Simulation summary

ordered Hf₀.₂₅Zr₀.₇₅S₂ [C2/m] was studied in r2SCAN+D3(BJ), where its V/N equals 22.6 Å³/atom.